Calculated properties

r2SCAN shifted to the HSE06 gap gives lanthanum protactinium plutonium nitride (La2PaPuN6) in P21/c, No. 14 a calculated absorption onset relative to the band gap of 0.28 eV, an energy at which direct absorption first reaches 10 per micrometre of 2.39 eV, an optical absorption coefficient for vertical transitions at a wavelength of 589 nm of 0.41 per μm and a limiting efficiency of a 0.5-micrometre-thick solar cell based on the direct absorption spectrum of 17.3 %.
r2SCAN+rVV10 shifted to the HSE06 gap predicts that Cl1 Nb1 Se1 in R3m, No. 160 has a calculated absorption onset relative to the band gap of 0.48 eV, an energy at which direct absorption first reaches 10 per micrometre of 2.25 eV, an optical absorption coefficient for vertical transitions at a wavelength of 589 nm of 5.1 per μm and a limiting efficiency of a 0.5-micrometre-thick solar cell based on the direct absorption spectrum of 16.5 %.
r2SCAN shifted to the HSE06 gap predicts that potassium plutonium vanadium oxide (KPuVO5) in C2/c, No. 15 has a calculated absorption onset relative to the band gap of 0.51 eV, an energy at which direct absorption first reaches 10 per micrometre of 3.16 eV, an optical absorption coefficient for vertical transitions at a wavelength of 589 nm of 0.00 per μm and a limiting efficiency of a 0.5-micrometre-thick solar cell based on the direct absorption spectrum of 3.4 %.
r2SCAN+U+rVV10 shifted to the HSE06 gap predicts that KCu2CrCl8 in P-1 has a calculated absorption onset relative to the band gap of 0.12 eV, an energy at which direct absorption first reaches 10 per micrometre of 3.88 eV, an optical absorption coefficient for vertical transitions at a wavelength of 589 nm of 0.00 per μm and a limiting efficiency of a 0.5-micrometre-thick solar cell based on the direct absorption spectrum of 5.6 %.
r2SCAN shifted to the HSE06 gap gives Ca6CoN5 in P63/mcm a calculated absorption onset relative to the band gap of 0.37 eV, an energy at which direct absorption first reaches 10 per micrometre of 2.64 eV, an optical absorption coefficient for vertical transitions at a wavelength of 589 nm of 0.70 per μm and a limiting efficiency of a 0.5-micrometre-thick solar cell based on the direct absorption spectrum of 17.6 %.
r2SCAN shifted to the HSE06 gap predicts that GdYZn2As2O2 in P4mm has a calculated absorption onset relative to the band gap of 0.55 eV, an energy at which direct absorption first reaches 10 per micrometre of 2.72 eV, an optical absorption coefficient for vertical transitions at a wavelength of 589 nm of 0.21 per μm and a limiting efficiency of a 0.5-micrometre-thick solar cell based on the direct absorption spectrum of 13.6 %.
r2SCAN+rVV10 shifted to the HSE06 gap predicts that S1 Se2 in P1, No. 1 has a calculated absorption onset relative to the band gap of 0.14 eV, an energy at which direct absorption first reaches 10 per micrometre of 2.95 eV, an optical absorption coefficient for vertical transitions at a wavelength of 589 nm of 0.00 per μm and a limiting efficiency of a 0.5-micrometre-thick solar cell based on the direct absorption spectrum of 10.9 %.
r2SCAN shifted to the HSE06 gap predicts that barium indium ruthenium oxide (Ba3InRu2O9) in P63/mmc, No. 194 has a calculated absorption onset relative to the band gap of 0.25 eV, an energy at which direct absorption first reaches 10 per micrometre of 1.86 eV, an optical absorption coefficient for vertical transitions at a wavelength of 589 nm of 4.7 per μm and a limiting efficiency of a 0.5-micrometre-thick solar cell based on the direct absorption spectrum of 24.4 %.